DFT (r2SCAN) run on Ti₂MnPt (P4/mmm) finished: unscreened Drude plasma energy = 4.71 eV, smallest eigenvalue of the unscreened plasma frequency tensor = 3.61 eV, lowest bulk plasmon energy = 14.01 eV, solar absorptance of an opaque sample = 43 %, visible transmittance T_vis at a film thickness of 10 nm = 15 %, width of the hyperbolic frequency range = 0.00 eV
DFT (r2SCAN) run on Pt2Ge (I4/mmm) finished: unscreened Drude plasma energy = 7.17 eV, smallest eigenvalue of the unscreened plasma frequency tensor = 5.97 eV, −ε_1/ε_2 at 633 nm = 0.35, solar absorptance of an opaque sample = 35 %, visible transmittance T_vis at a film thickness of 10 nm = 30 %, average imaginary part of the interband relative permittivity (800–2500 nm) = 17
r²SCAN+rVV10 run on Ti₃NbSe₈ (R3̄m) finished: unscreened Drude plasma energy = 2.78 eV, smallest eigenvalue of the unscreened plasma frequency tensor = 1.08 eV, lowest bulk plasmon energy = 19.72 eV, solar absorptance of an opaque sample = 60 %, visible transmittance T_vis at a film thickness of 10 nm = 62 %, width of the hyperbolic frequency range = 0.12 eV
DFT (r2SCAN) run on LaIr₃Ga₄ (P4/mmm) finished: unscreened Drude plasma energy = 5.10 eV, smallest eigenvalue of the unscreened plasma frequency tensor = 4.38 eV, lowest bulk plasmon energy = 14.50 eV, −ε_1/ε_2 at 633 nm = 0.01, solar absorptance of an opaque sample = 38 %, visible transmittance T_vis at a film thickness of 10 nm = 23 %
r²SCAN+rVV10 run on SrPtSb (P6̄m2) finished: unscreened Drude plasma energy = 4.82 eV, smallest eigenvalue of the unscreened plasma frequency tensor = 2.99 eV, lowest bulk plasmon energy = 3.36 eV, threshold photon energy ħω_ib for interband absorption = 0.84 eV, width of the transparent region above the plasmon frequency = 0.00 eV, −ε_1/ε_2 at 633 nm = 0.38
DFT (r2SCAN) run on MgAu₃In (P2₁/m) finished: unscreened Drude plasma energy = 6.07 eV, smallest eigenvalue of the unscreened plasma frequency tensor = 4.73 eV, −ε_1/ε_2 at 633 nm = 1.1, solar absorptance of an opaque sample = 25 %, visible transmittance T_vis at a film thickness of 10 nm = 26 %, width of the hyperbolic frequency range = 0.00 eV
DFT (r2SCAN) run on Rh₂CrSb (I4/mmm) finished: unscreened Drude plasma energy = 2.51 eV, lowest bulk plasmon energy = 14.99 eV, solar absorptance of an opaque sample = 42 %, visible transmittance T_vis at a film thickness of 10 nm = 18 %, width of the hyperbolic frequency range = 0.00 eV, average imaginary part of the interband relative permittivity (800–2500 nm) = 37
DFT (r2SCAN) run on Pt5SnGe (P4/mmm) finished: unscreened Drude plasma energy = 2.73 eV, smallest eigenvalue of the unscreened plasma frequency tensor = 2.62 eV, lowest bulk plasmon energy = 20.91 eV, −ε_1/ε_2 at 633 nm = 0.09, solar absorptance of an opaque sample = 39 %, visible transmittance T_vis at a film thickness of 10 nm = 15 %
DFT (r2SCAN) run on CaPd₆Sb (P4/mmm) finished: unscreened Drude plasma energy = 3.91 eV, smallest eigenvalue of the unscreened plasma frequency tensor = 3.62 eV, lowest bulk plasmon energy = 9.95 eV, −ε_1/ε_2 at 633 nm = 0.16, solar absorptance of an opaque sample = 40 %, visible transmittance T_vis at a film thickness of 10 nm = 21 %
DFT (r2SCAN) run on Ba₂Ag₂In (C2/m) finished: unscreened Drude plasma energy = 2.51 eV, smallest eigenvalue of the unscreened plasma frequency tensor = 1.87 eV, lowest bulk plasmon energy = 7.51 eV, −ε_1/ε_2 at 633 nm = 0.33, solar absorptance of an opaque sample = 42 %, visible transmittance T_vis at a film thickness of 10 nm = 34 %
DFT (r2SCAN) run on CuPd2Te4 (C2/m) finished: unscreened Drude plasma energy = 5.12 eV, smallest eigenvalue of the unscreened plasma frequency tensor = 4.84 eV, lowest bulk plasmon energy = 17.39 eV, −ε_1/ε_2 at 633 nm = 1.4, solar absorptance of an opaque sample = 27 %, visible transmittance T_vis at a film thickness of 10 nm = 35 %
DFT (r2SCAN) run on Y₃RhPt₂InGe₂ (Amm2) finished: unscreened Drude plasma energy = 3.68 eV, smallest eigenvalue of the unscreened plasma frequency tensor = 2.33 eV, lowest bulk plasmon energy = 14.97 eV, solar absorptance of an opaque sample = 50 %, visible transmittance T_vis at a film thickness of 10 nm = 25 %, width of the hyperbolic frequency range = 0.00 eV